Computed values

[vdW-DF3-opt1] rhombohedral tin sesquiselenide (Sn₂Se₃) (#166): computed electronic band gap = 0.0 eV
[r2SCAN meta-GGA] orthorhombic Cu₅RuWNb (#25), at the lattice parameters of NbWRuCo₅: average nearest-neighbor distance ⟨d_NN⟩ = 2.534 Å, mean distance d_avg of the 12 nearest atoms from the Cu site = 2.568 Å
[PET-OMat-S (machine-learned potential)] tetragonal Ni₂TaAl (#123): isotropic shear modulus μ (Hill approximation) = 75.87 GPa, Young's modulus (Voigt–Reuss–Hill average) = 199.6 GPa, elastic stiffness constant C11 = 247.1 GPa, elastic stiffness constant C12 = 154.3 GPa, elastic stiffness constant C13 = 144.7 GPa, elastic stiffness constant C33 = 240.8 GPa
[GFN1-xTB (tight binding)] monoclinic Ge₃Si₂C (#8), under an applied pressure of 12 GPa: density of states N(E) averaged over approximately E_F ± 0.2 eV = 0.055 states/eV per atom
[EAM (force field)] tetragonal Ni₅Co₃ (#123): cell volume per atom = 11 Å³ per atom
[PBEsol+SOC] CrCu5 (C2/m): density of states N(E) averaged over approximately E_F ± 0.4 eV = 0.491 states/eV per atom, maximum local spin moment = 3.123 Bohr magnetons, largest orbital moment magnitude on any atom = 0.015 Bohr magnetons
[MACE-MPA-0 (machine-learned potential)] tetragonal Pt₆CoMn (#99): cell volume per atom = 15 Å³ per atom
[r2SCAN meta-GGA] tetragonal Cu₃RhSc₄ (#123): density = 5.827 g/cm3, average nearest-neighbor distance ⟨d_NN⟩ = 2.793 Å, cell length a = 3.231 Å, cell parameter along the c axis = 12.92 Å, mean distance d_avg of the 8 nearest atoms from the Rh site = 2.789 Å
[PET-OMat-S (machine-learned potential)] monoclinic PtGe₇SeTe₇ (#8): heat of formation = -0.1 eV/atom
[HSE06 hybrid DFT] Zr3GaC (Pm-3m): Poisson's ratio (Hill) = 0.256, polycrystalline P-wave velocity = 6.338 km/s, transverse acoustic velocity v_T in polycrystalline form = 3.632 km/s, Debye temperature (elastic) = 458.1 K
[r2SCAN meta-GGA] tetragonal V₂Ba₃O₆ (#139): density = 6.008 g/cm3, average nearest-neighbor distance ⟨d_NN⟩ = 2.177 Å, cell length a = 3.953 Å, cell parameter along the c axis = 21.57 Å, mean distance d_avg of the 5 nearest atoms from the V site = 1.979 Å
[HSE06 hybrid DFT] orthorhombic Au₃AgPt₂Cr₂ (#69): polycrystalline P-wave velocity = 3.701 km/s, transverse acoustic velocity v_T in polycrystalline form = 1.705 km/s, Debye temperature (elastic) = 225.4 K
[optB86b-vdW+SOC] cubic In₂Pu (#227) (remark: doubtful: the average over energy may be far from the value at the Fermi level itself, and can even change the other way): density of states N(E) averaged over approximately E_F ± 0.2 eV = 2.403 states/eV per atom
[r2SCAN meta-GGA] rhombohedral K₃TeO₃F₃ (#146), (0001) in-plane biaxial strain of +1.5%: total energy per atom referenced to zero strain = 1.356 meV per atom, average in-plane normal stress (+ tensile, − compressive) = 1.055 GPa
[DFT (PBEsol)] Mn3Pt2PdNi6 (Pmm2): magnetization M = 1.2 μB/atom
[DFT (PBEsol)] monoclinic ordered Ga₀.₄Sc₀.₆N (#12), (010) in-plane biaxial strain of +1%: cell volume per atom = 11 Å³ per atom
[r2SCAN meta-GGA] rhombohedral ZrV₂MgO₆ (#146), spin polarization neglected: energy relative to the ferromagnetically initialized configuration = 844.7 meV per V atom
[AM05+SOC] trigonal Al₃Cu₃Ir₂ (#156), (0001) in-plane biaxial strain of +1.5%: density of states N(E) averaged over approximately E_F ± 0.2 eV = 0.328 states/eV per atom
[HSE06 hybrid DFT] trigonal Mg₆Cd₂S₅Te₃ (#156), (0001) in-plane biaxial strain of +1%: computed electronic band gap = 1.4 eV
[evGW@r2SCAN] tetragonal La₂Na₂SbCl₅ (#139), under an applied pressure of 1 GPa: computed electronic band gap = 0.2 eV
[r2SCAN+D3(BJ)] hexagonal SnSc₃O₂ (#194): density of states N(E) averaged over approximately E_F ± 0.4 eV = 0.452 states/eV per atom
[PET-OMAD-S (machine-learned potential)] Cs6RbKAg4P4 (Cm): heat of formation = -0.3 eV/atom
[r2SCAN meta-GGA] monoclinic molybdenum(VI) oxide (MoO₃) (#9) (remark: doubtful: two programs disagree under PBEsol): cell parameter along the c axis = 5.476 Å, average nearest-neighbor distance ⟨d_NN⟩ = 1.757 Å
[r2SCAN meta-GGA] tetragonal Pd₂Ni₂Ba₂Sb₃ (#119): density = 7.305 g/cm3, average nearest-neighbor distance ⟨d_NN⟩ = 2.780 Å, cell length a = 4.597 Å, cell parameter along the c axis = 20.87 Å, mean distance d_avg of the 3 nearest atoms from the Ni site = 2.553 Å
[PET-OMat-S (machine-learned potential)] CuMnO2 (P-1): isotropic shear modulus μ (Hill approximation) = 48.15 GPa, Young's modulus (Voigt–Reuss–Hill average) = 126.6 GPa, Poisson's ratio (Hill) = 0.315, polycrystalline P-wave velocity = 5.881 km/s, transverse acoustic velocity v_T in polycrystalline form = 3.056 km/s, Debye temperature (elastic) = 443.3 K
[DFT (PBEsol)] tetragonal Al₄Ir₅Mn (#123) (remark: doubtful): magnetocrystalline anisotropy energy E_MCA (positive favors an easy axis) = -0.103 meV per atom, K_u = -1.230 MJ/m³
[r2SCAN meta-GGA] orthorhombic Tl₃RbI₄ (#65): cell volume per atom = 46 Å³ per atom
[r2SCAN meta-GGA] hexagonal La2O3 (P-3m1), +1.2% shear strain between [0001] and [1-100]: electron effective mass m* = 1.31 m_e
[r2SCAN meta-GGA] monoclinic WCu₂S₅ (#12): density of states N(E) averaged over approximately E_F ± 0.4 eV = 0.439 states/eV per atom
[GW (G0W0 from r2SCAN)] monoclinic Mg₃Cd₃SSe₅ (#8): computed electronic band gap = 2.8 eV
[r2SCAN+D4] hexagonal AuSrAs (#187): density of states N(E) averaged over approximately E_F ± 0.2 eV = 0.057 states/eV per atom
[r2SCAN meta-GGA] hcp copper: density of states N(E) averaged over approximately E_F ± 0.2 eV = 0.308 states/eV per atom, average Fermi velocity = 10.46 10⁵ m/s